Calculated properties

| Formula | System | Functional | Remark | Bader charge of W (ground state) [e] | Bader charge of W (with the core hole, counting its charge) [e] |
|---|---|---|---|---|---|
| bare W(110) | surface W atom (bonded to 2 H and 10 W, and to 2 C of the adsorbate; 0.2 Å above the adsorbate-free surface's top heavy atom) beside intact adsorbed (2,4-dimethylpentadienyl)(ethylcyclopentadienyl)ruthenium, coverage 0.88 per nm² | r²SCAN on r²SCAN+rVV10 geometries | partly dissociated, with a bond stretched by over 18% | 0.26 | -0.28 |